Relaxed structures from a DFT study of these cases:
- a Si vacancy with added 3 H near the interface of HfSiO4 on Si(001)
- a Si vacancy near the interface of HfSiO4 on Si(001)

They can include metastable forms and reference structures, such as a clean host or a free molecule. Learned potentials proposed many of the starting structures, and made any amorphous part.

A periodic cell (H7Hf19O88Si122, charge -1), relaxed in HSE06:
236
Lattice="10.8885 0 0 0 10.8885 0 -1.2979 0.0441 32.6726" pbc="T T T"
O 1.204 3.936 0.091
O 3.599 6.812 0.094
O 9.255 1.42 0.158
Si 4.829 5.768 0.445
Si 0.252 5.222 0.472
Si 5.629 10.243 0.453
Si 8.115 2.492 0.64
Si 7.432 8.652 0.642
Si 10.355 0.338 0.706
Si 2.554 7.92 0.732
Si 2.281 2.885 0.764
Si 9.332 4.176 1.74
Si 6.487 1.233 1.77
Si 6.456 6.867 1.798
Si 3.849 4.149 1.914
Si 3.846 9.526 1.856
Si 9.19 9.567 1.899
Si 1.046 1.408 2.055
Si 1.107 6.726 2.07
Si 7.894 5.484 3.091
Si 5.198 2.681 3.154
Si 10.561 8.169 3.231
Si 2.473 10.88 3.234
Si 7.856 0.024 3.288
Si 10.583 2.842 3.293
Si 5.127 8.145 3.275
Si 2.51 5.427 3.392
Si 6.57 4.081 4.498
Si 3.813 1.379 4.577
Si 9.229 1.423 4.603
Si 9.195 6.809 4.568
Si 1.087 9.521 4.572
Si 6.499 9.522 4.617
Si 1.084 4.096 4.685
Si 3.829 6.829 4.696
Si 10.618 0.03 5.914
Si 5.226 5.429 5.933
Si 5.148 0.012 5.955
Si 2.448 2.704 5.978
Si 7.884 2.765 5.955
Si 10.581 5.481 5.959
Si 2.431 8.195 5.985
Si 7.862 8.16 5.958
Si 1.079 1.352 7.334
Si 6.525 1.377 7.287
Si 3.829 4.095 7.28
Si 9.245 4.109 7.336
Si 1.064 6.829 7.31
Si 6.536 6.791 7.346
Si 9.25 9.545 7.263
Si 3.791 9.557 7.346
Si 5.178 2.741 8.631
Si 2.454 5.459 8.627
Si -0.293 8.196 8.636
Si 7.889 10.892 8.63
Si 2.432 0.016 8.718
Si -0.279 2.733 8.684
Si 7.897 5.449 8.72
Si 5.157 8.17 8.684
Si 3.828 1.425 10.007
Si 9.219 1.356 10.017
Si 1.117 4.109 10.012
Si 6.513 4.059 10.041
Si 3.78 6.805 10.033
Si 9.272 6.849 10.029
Si 1.045 9.515 10.033
Si 6.544 9.543 10.024
Si 5.185 0.064 11.339
Si 7.854 2.678 11.411
Si 2.504 2.789 11.386
Si 5.14 5.421 11.373
Si -0.235 5.486 11.358
Si 2.393 8.149 11.389
Si 7.908 8.185 11.399
Si -0.319 10.882 11.373
Si 1.116 1.368 12.615
Si 9.295 4.07 12.632
Si 3.758 9.619 12.599
Si 6.605 6.695 12.665
Si 6.484 1.343 12.845
Si 3.82 4.138 12.847
Si 1.091 6.783 12.824
Si 9.231 9.549 12.805
H 4.598 8.779 13.47
H 5.782 7.425 13.662
Si -0.198 2.74 13.916
Si 2.436 0.037 13.991
Si 7.924 5.335 14.012
Si -0.3 8.165 14.141
Si 5.16 2.751 14.233
Si 7.851 10.862 14.22
Si 2.513 5.529 14.256
H 5.618 8.886 14.979
Si 9.324 1.457 15.263
Si 1.083 4.036 15.385
Si 9.106 6.81 15.393
Si 3.916 7.018 15.411
Si 1.177 9.537 15.39
Si 3.685 1.36 15.491
Si 6.605 4.103 15.559
Si 6.632 9.586 15.846
Si -0.481 5.293 16.549
Si -0.12 0.182 16.555
Si 5.588 5.946 16.626
Si 8.359 2.978 16.767
Si 2.777 8.466 16.786
Si 2.013 2.432 16.856
Si 7.356 7.532 16.874
Si 4.912 10.808 16.874
O 9.372 4.202 17.212
O 0.909 1.253 17.321
O 3.856 9.646 17.558
H 9.99 10.345 17.59
O 0.298 6.174 17.671
H 5.301 5.563 18.035
O 5.301 0.892 18.142
O 8.214 2.068 18.089
O 2.078 8.245 18.283
O 2.351 2.958 18.353
O 7.684 7.479 18.488
Hf 0.593 7.179 19.276
Si 4.76 1.029 19.645
O 3.135 0.663 19.672
O -0.32 0.465 19.834
O 9.923 8.569 19.772
Hf 3.183 9.419 19.802
Hf 8.833 1.744 19.938
Hf 1.515 2.116 19.976
O 9.822 5.893 20.029
O 4.146 7.756 20.104
O -0.13 3.264 20.158
O 7.519 0.4 20.305
O 5.075 2.468 20.278
O 4.333 5.073 20.27
O 1.943 6.267 20.307
O 1.277 9.244 20.337
Hf 8.259 7.293 20.352
O 8.322 3.652 20.459
Si -0.223 9.856 20.497
O 5.205 10.559 20.474
Si 9.712 4.398 20.732
Si 3.503 6.395 20.732
Si 4.222 3.65 21.025
O 2.685 3.202 21.093
O 7.587 8.989 21.257
Si 6.623 10.372 21.427
O 7.058 6.235 21.672
O 1.372 0.97 21.9
O 9.323 1.673 22.115
O 3.169 9.778 22.064
O -0.626 9.919 22.057
O 9.952 4.738 22.308
O 3.592 6.602 22.314
O 9.286 7.37 22.366
O 4.878 3.908 22.521
O 5.739 9.255 22.605
Si 2.653 0.303 22.711
O 6.914 0.566 22.652
O 3.806 1.373 22.943
Si 8.007 1.674 23.12
Si 9.649 6.041 23.23
Hf 7.333 8.013 23.18
Hf -0.195 0.409 23.299
Hf 6.548 5.059 23.32
Hf 4.11 8.224 23.303
O 7.304 3.104 23.372
O 5.727 6.972 23.879
O 2.067 7.998 24.038
O 8.245 5.892 24.066
O 1.832 10.906 24.097
Hf 4.572 2.692 24.201
O 0.033 6.185 24.193
O 8.891 1.001 24.353
O 7.844 9.124 24.67
Si 1.326 6.825 24.893
O 5.664 1.309 25.028
O -0.247 10.039 24.953
O 5.623 4.391 25.182
O 2.422 5.676 25.24
O 3.952 9.213 25.175
O 3.014 3.132 25.337
Hf 1.72 9.445 25.708
Hf 8.847 10.323 25.787
Si 2.525 4.395 26.219
O 0.94 7.693 26.202
Si 5.901 1.098 26.585
Si 4.507 9.273 26.697
O 7.434 0.675 26.926
O -1.069 1.18 26.97
O 1.073 4.264 26.95
O 5.626 8.165 27.073
O 5.052 10.731 27.087
Hf 5.71 4.421 27.21
O 1.197 10.645 27.208
O 5.624 2.494 27.312
O 8.976 9.192 27.416
O 3.587 4.613 27.457
O 3.149 9.113 27.541
O 7.627 4.71 27.743
Si 0.199 0.773 27.827
O 1.117 2.009 28.416
Si 5.787 7.65 28.625
Hf 8.403 1.089 28.68
O 5.186 6.14 28.652
Hf 0.593 4.088 28.79
O 9.564 3.202 28.894
Si 8.468 8.895 28.907
Si 8.642 4.589 28.991
O 7.372 7.69 28.992
O 3.522 0.84 29.083
O -0.928 5.598 29.071
O -0.593 0.292 29.19
O 7.842 10.265 29.483
Si 2.295 1.688 29.594
O 5.25 3.807 29.567
O 4.895 8.555 29.598
Hf 3.679 5.035 29.709
O 1.61 5.707 29.654
Hf 3.343 9.773 29.677
O 7.175 2.074 29.787
O -1.095 8.498 29.827
O 2.399 3.301 29.898
O 1.607 8.779 29.936
O 7.722 4.545 30.334
Si 6.552 3.393 30.438
Hf 0.166 7.006 30.409
O 1.562 0.667 30.625
Hf 0.184 10.092 30.75
O 3.966 5.381 31.599
O 3.852 10.257 31.576
O -0.947 6.088 31.738
H 6.564 8.297 31.947
O 6.129 3.18 31.973
O 0.408 8.41 32.062
O -1.041 10.771 32.07
H 1.68 2.232 32.338

A periodic cell (H7Hf19O88Si122, charge -1), relaxed in HSE06:
236
Lattice="10.8885 0 0 0 10.8885 0 -1.2979 0.0441 32.6726" pbc="T T T"
O 1.205 3.945 0.091
O 3.598 6.821 0.092
O 9.255 1.43 0.158
Si 0.251 5.228 0.479
Si 4.827 5.777 0.452
Si 5.63 10.252 0.463
Si 8.114 2.501 0.643
Si 7.433 8.661 0.648
Si 10.353 0.348 0.711
Si 2.554 7.928 0.737
Si 2.281 2.894 0.768
Si 9.332 4.184 1.745
Si 6.489 1.242 1.777
Si 6.456 6.875 1.803
Si 3.849 4.156 1.92
Si 3.846 9.534 1.863
Si 9.191 9.576 1.905
Si 1.047 1.416 2.058
Si 1.108 6.733 2.075
Si 7.895 5.492 3.098
Si 5.198 2.689 3.161
Si 10.563 8.178 3.238
Si 2.474 10.889 3.241
Si 7.858 0.032 3.294
Si 10.585 2.85 3.299
Si 5.128 8.154 3.281
Si 2.511 5.435 3.398
Si 6.572 4.089 4.505
Si 3.815 1.388 4.586
Si 9.232 1.43 4.61
Si 9.197 6.818 4.575
Si 1.089 9.529 4.58
Si 6.501 9.532 4.623
Si 1.086 4.103 4.692
Si 3.831 6.837 4.701
Si 10.621 0.037 5.922
Si 5.228 5.438 5.939
Si 5.15 0.02 5.965
Si 2.451 2.713 5.988
Si 7.886 2.772 5.961
Si 10.584 5.49 5.967
Si 2.436 8.203 5.993
Si 7.865 8.169 5.965
Si 1.087 1.354 7.343
Si 6.529 1.386 7.297
Si 3.835 4.105 7.289
Si 9.249 4.115 7.34
Si 1.068 6.836 7.319
Si 9.253 9.551 7.272
Si 6.539 6.8 7.352
Si 3.797 9.562 7.357
Si 5.178 2.746 8.643
Si 2.465 5.475 8.638
Si -0.28 8.21 8.647
Si 7.888 10.895 8.639
Si 2.438 0.018 8.731
Si -0.274 2.738 8.686
Si 7.901 5.458 8.724
Si 5.166 8.176 8.699
Si 3.85 1.409 10.021
Si 9.224 1.361 10.019
Si 1.125 4.116 10.009
Si 6.514 4.072 10.047
Si 9.276 6.86 10.029
Si 6.535 9.562 10.043
Si 3.77 6.834 10.055
Si 1.069 9.507 10.056
Si 7.853 2.681 11.407
Si 2.507 2.776 11.371
Si 5.143 5.444 11.379
Si -0.222 5.498 11.35
Si 2.475 8.233 11.45
Si 7.91 8.195 11.4
Si -0.304 10.887 11.369
Si 5.129 10.891 11.391
Si 1.159 1.334 12.621
Si 9.319 4.061 12.616
Si 6.622 6.699 12.677
Si 6.479 1.326 12.818
Si 3.838 4.113 12.825
Si 1.11 6.818 12.793
Si 4.01 9.407 12.794
Si 9.244 9.553 12.802
H 5.881 7.474 13.694
Si -0.179 2.714 13.892
Si 2.548 10.858 13.901
Si 7.951 5.324 13.999
Si -0.284 8.169 14.143
Si 5.168 2.729 14.222
Si 2.451 5.45 14.201
Si 7.866 10.881 14.208
H 4.195 7.814 14.5
H 5.641 9.015 14.846
Si 9.339 1.463 15.263
Si 1.198 9.591 15.341
Si 1.051 4.011 15.394
Si 9.112 6.815 15.389
Si 3.672 1.347 15.464
Si 6.63 4.075 15.53
Si 3.782 6.842 15.584
Si 6.619 9.605 15.82
Si -0.101 0.193 16.551
Si -0.489 5.297 16.557
Si 5.657 5.915 16.625
Si 8.371 2.976 16.767
Si 2.729 8.55 16.816
Si 2.026 2.424 16.853
Si 7.36 7.561 16.859
Si 4.911 10.833 16.861
O 9.368 4.21 17.231
O 0.916 1.258 17.35
O 3.851 9.662 17.546
H 10.022 10.32 17.571
O 0.321 6.169 17.668
H 5.294 5.544 18.018
O 5.303 0.895 18.144
O 8.217 2.061 18.085
O 2.367 2.966 18.346
O 2.043 8.268 18.285
O 7.668 7.498 18.479
Hf 0.574 7.175 19.284
Si 4.758 1.033 19.643
O 3.132 0.665 19.666
O -0.331 0.462 19.832
O 9.911 8.571 19.772
Hf 3.173 9.433 19.849
Hf 8.825 1.741 19.938
Hf 1.509 2.119 19.958
O 9.809 5.896 20.016
O -0.134 3.269 20.147
O 4.137 7.758 20.079
O 7.504 0.404 20.304
O 5.071 2.47 20.279
O 4.326 5.074 20.264
O 1.94 6.273 20.301
Hf 8.24 7.299 20.347
O 1.264 9.239 20.356
O 8.315 3.653 20.451
Si -0.236 9.856 20.502
O 5.193 10.561 20.478
Si 9.704 4.399 20.721
Si 3.501 6.4 20.724
Si 4.214 3.651 21.023
O 2.676 3.203 21.083
O 7.577 8.993 21.255
Si 6.615 10.377 21.431
O 7.046 6.24 21.666
O 1.366 0.972 21.894
O 9.317 1.677 22.111
O 3.164 9.785 22.062
O -0.643 9.923 22.06
O 9.947 4.743 22.296
O 3.595 6.616 22.303
O 9.28 7.372 22.351
O 4.868 3.914 22.519
O 5.733 9.259 22.607
Si 2.645 0.314 22.711
O 6.909 0.571 22.653
O 3.8 1.381 22.94
Si 8.003 1.679 23.119
Si 9.646 6.046 23.219
Hf 7.333 8.016 23.181
Hf -0.202 0.414 23.301
Hf 6.542 5.059 23.321
Hf 4.113 8.224 23.317
O 7.304 3.112 23.365
O 5.724 6.977 23.883
O 2.069 8.002 24.036
O 8.241 5.902 24.056
O 1.827 10.91 24.096
Hf 4.562 2.7 24.206
O 0.032 6.193 24.178
O 8.887 1.009 24.352
O 7.845 9.131 24.664
Si 1.321 6.831 24.888
O 5.659 1.319 25.026
O -0.252 10.046 24.952
O 5.619 4.397 25.178
O 2.415 5.68 25.235
O 3.95 9.222 25.176
O 3.004 3.138 25.338
Hf 1.719 9.45 25.714
Hf 8.844 10.329 25.791
Si 2.517 4.403 26.221
O 0.931 7.699 26.195
Si 5.896 1.106 26.584
Si 4.502 9.282 26.701
O 7.429 0.681 26.925
O 9.814 1.184 26.97
O 1.067 4.274 26.953
O 5.623 8.176 27.073
O 5.043 10.742 27.085
Hf 5.705 4.431 27.216
O 1.191 10.657 27.202
O 5.619 2.503 27.309
O 8.972 9.194 27.415
O 3.584 4.622 27.454
O 3.139 9.12 27.536
O 7.623 4.718 27.743
Si 0.195 0.781 27.829
O 1.113 2.017 28.417
Si 5.783 7.659 28.625
Hf 8.399 1.096 28.683
O 5.181 6.149 28.651
Hf 0.589 4.097 28.794
O 9.56 3.209 28.893
Si 8.467 8.899 28.909
Si 8.638 4.596 28.992
O 7.369 7.696 28.991
O 3.518 0.849 29.083
O -0.931 5.604 29.072
O -0.596 0.298 29.191
O 7.838 10.27 29.48
Si 2.292 1.697 29.595
O 5.248 3.817 29.563
O 4.892 8.567 29.595
Hf 3.674 5.044 29.717
O 1.607 5.715 29.656
Hf 3.342 9.786 29.691
O 7.168 2.082 29.782
O -1.097 8.504 29.828
O 2.396 3.31 29.898
O 1.607 8.79 29.94
O 7.718 4.553 30.333
Si 6.547 3.401 30.439
Hf 0.164 7.014 30.419
O 1.561 0.675 30.625
Hf 0.181 10.1 30.756
O 3.964 5.388 31.601
O 3.853 10.268 31.582
O -0.949 6.095 31.741
O 6.126 3.186 31.972
H 6.563 8.308 31.952
O 0.407 8.418 32.066
O -1.046 10.782 32.069
H 1.681 2.243 32.34

A periodic cell (H7Hf19O88Si122, net moment 1 μB), relaxed in HSE06:
236
Lattice="10.8885 0 0 0 10.8885 0 -1.2979 0.0441 32.6726" pbc="T T T"
O 1.198 3.929 0.091
O 3.595 6.807 0.097
O 9.247 1.414 0.158
Si 4.825 5.762 0.447
Si 0.249 5.216 0.47
Si 5.626 10.237 0.461
Si 8.108 2.488 0.637
Si 7.427 8.644 0.642
Si 10.348 0.334 0.705
Si 2.55 7.915 0.733
Si 2.275 2.877 0.762
Si 9.328 4.17 1.737
Si 6.484 1.227 1.77
Si 6.451 6.86 1.8
Si 3.844 4.141 1.911
Si 3.842 9.517 1.861
Si 9.185 9.56 1.896
Si 1.04 1.401 2.054
Si 1.103 6.719 2.069
Si 7.888 5.475 3.089
Si 5.192 2.672 3.151
Si 10.555 8.161 3.227
Si 2.467 10.872 3.232
Si 7.853 0.015 3.285
Si 10.577 2.835 3.291
Si 5.121 8.134 3.278
Si 2.506 5.418 3.388
Si 6.566 4.071 4.495
Si 3.807 1.371 4.573
Si 9.225 1.413 4.601
Si 9.19 6.801 4.563
Si 1.081 9.512 4.568
Si 6.494 9.514 4.612
Si 1.08 4.088 4.681
Si 3.824 6.815 4.697
Si 10.613 0.019 5.91
Si 5.221 5.413 5.933
Si 5.143 10.891 5.948
Si 2.442 2.694 5.972
Si 7.878 2.754 5.951
Si 10.576 5.472 5.952
Si 7.856 8.15 5.951
Si 2.424 8.184 5.98
Si 1.075 1.342 7.327
Si 6.52 1.363 7.282
Si 3.825 4.075 7.281
Si 9.242 4.099 7.327
Si 1.055 6.819 7.305
Si 6.532 6.78 7.338
Si 3.787 9.546 7.336
Si 9.241 9.535 7.257
Si 5.172 2.715 8.635
Si 2.449 5.448 8.616
Si -0.306 8.184 8.631
Si 7.883 10.88 8.626
Si -0.284 2.722 8.673
Si 7.893 5.438 8.71
Si 5.154 8.161 8.674
Si 2.429 10.891 8.707
Si 9.214 1.348 10.007
Si 3.829 1.387 10.015
Si 6.512 4.045 10.027
Si 1.115 4.096 9.998
Si 3.773 6.797 10.018
Si 9.26 6.837 10.026
Si 1.032 9.511 10.015
Si 6.542 9.525 10.02
Si 5.14 5.414 11.348
Si -0.242 5.468 11.341
Si 5.188 0.022 11.361
Si 7.851 2.67 11.4
Si 2.5 2.769 11.368
Si 2.379 8.145 11.363
Si 7.899 8.174 11.403
Si -0.324 10.876 11.363
Si 1.105 1.369 12.605
Si 9.29 4.064 12.623
Si 3.725 9.591 12.615
Si 6.591 6.672 12.665
Si 6.487 1.334 12.838
Si 3.841 4.108 12.811
Si 1.071 6.791 12.793
Si 9.229 9.545 12.796
H 4.482 8.717 13.535
H 5.777 7.411 13.66
Si -0.199 2.744 13.907
Si 2.433 0.057 13.984
Si 7.928 5.329 14.007
Si -0.306 8.16 14.135
Si 5.166 2.742 14.225
Si 2.483 5.479 14.177
Si 7.865 10.87 14.212
H 5.648 8.926 14.953
Si 9.33 1.46 15.263
Si 1.073 4.037 15.392
Si 9.102 6.809 15.39
Si 1.161 9.559 15.364
Si 3.687 1.376 15.488
Si 6.63 4.074 15.548
Si 3.751 6.781 15.675
Si 6.636 9.607 15.849
Si -0.126 0.187 16.557
Si -0.479 5.309 16.558
Si 5.669 5.912 16.654
Si 8.38 2.971 16.78
Si 2.742 8.566 16.817
Si 2.019 2.434 16.864
Si 7.375 7.562 16.88
Si 4.924 10.838 16.87
O 9.387 4.204 17.215
O 0.914 1.255 17.3
O 3.866 9.667 17.519
H 9.994 10.34 17.591
O 0.315 6.2 17.657
O 5.311 0.901 18.147
O 8.231 2.058 18.092
H 5.335 5.552 18.057
O 2.049 8.291 18.279
O 2.347 2.96 18.357
O 7.687 7.493 18.487
Hf 0.585 7.188 19.29
O 3.141 0.67 19.666
Si 4.767 1.038 19.651
O -0.314 0.464 19.837
O 9.919 8.579 19.775
Hf 3.184 9.443 19.895
Hf 8.838 1.74 19.957
Hf 1.523 2.132 20.008
O 9.829 5.9 20.021
O 4.154 7.764 20.055
O -0.119 3.275 20.164
O 7.51 0.406 20.308
O 5.081 2.477 20.279
O 4.351 5.079 20.262
O 1.963 6.277 20.279
O 8.329 3.657 20.445
Hf 8.254 7.298 20.37
O 1.269 9.227 20.368
Si -0.228 9.859 20.513
O 5.201 10.566 20.484
Si 9.715 4.406 20.73
Si 3.523 6.408 20.712
Si 4.24 3.663 21.033
O 2.698 3.223 21.101
O 7.588 8.996 21.264
Si 6.624 10.378 21.442
O 7.061 6.24 21.672
O 1.382 0.977 21.903
O 9.326 1.678 22.113
O 3.171 9.789 22.067
O -0.632 9.929 22.069
O 9.948 4.747 22.305
O 3.608 6.633 22.288
O 9.293 7.377 22.354
O 4.89 3.92 22.527
O 5.739 9.26 22.611
Si 2.66 0.319 22.727
O 6.92 0.575 22.659
O 3.816 1.385 22.939
Si 8.016 1.68 23.128
Si 9.658 6.053 23.228
Hf 7.343 8.018 23.194
Hf -0.19 0.412 23.32
Hf 6.559 5.055 23.341
Hf 4.13 8.218 23.336
O 7.326 3.116 23.374
O 5.733 6.977 23.892
O 2.087 8 24.044
O 8.252 5.92 24.066
O 1.84 10.914 24.106
Hf 4.569 2.703 24.217
O 0.046 6.198 24.18
O 8.903 1.009 24.357
O 7.851 9.14 24.667
Si 1.336 6.83 24.895
O 5.66 1.316 25.03
O -0.241 10.044 24.959
O 5.628 4.396 25.181
O 2.426 5.675 25.238
O 3.963 9.229 25.183
O 3.008 3.133 25.343
Hf 1.733 9.446 25.729
Hf 8.854 10.329 25.803
Si 2.52 4.398 26.226
O 0.945 7.695 26.203
Si 5.903 1.105 26.589
Si 4.514 9.283 26.709
O 7.437 0.684 26.925
O -1.067 1.179 26.972
O 1.068 4.271 26.953
O 5.63 8.171 27.079
O 5.056 10.74 27.098
Hf 5.709 4.43 27.227
O 1.193 10.643 27.218
O 5.624 2.503 27.31
O 8.973 9.187 27.418
O 3.585 4.617 27.46
O 3.147 9.119 27.538
O 7.625 4.717 27.75
Si 0.199 0.777 27.835
O 1.12 2.013 28.417
Si 5.786 7.656 28.632
Hf 8.401 1.096 28.687
O 5.181 6.146 28.655
Hf 0.591 4.091 28.794
O 9.562 3.204 28.898
Si 8.466 8.896 28.913
Si 8.641 4.592 28.998
O 7.37 7.692 29
O 3.525 0.844 29.086
O -0.929 5.6 29.075
O -0.596 0.299 29.197
O 7.84 10.268 29.481
Si 2.297 1.692 29.595
O 5.252 3.815 29.56
O 4.891 8.564 29.599
Hf 3.673 5.039 29.714
O 1.609 5.709 29.656
Hf 3.34 9.78 29.687
O 7.169 2.077 29.788
O -1.095 8.502 29.83
O 2.399 3.304 29.902
O 1.605 8.78 29.939
O 7.721 4.546 30.34
Si 6.547 3.396 30.44
Hf 0.164 7.008 30.411
O 1.566 0.665 30.622
Hf 0.184 10.092 30.752
O 3.966 5.377 31.603
O 3.846 10.257 31.585
O -0.949 6.087 31.74
H 6.557 8.288 31.948
O 6.12 3.179 31.973
O 0.406 8.41 32.066
O -1.044 10.769 32.071
H 1.674 2.222 32.337
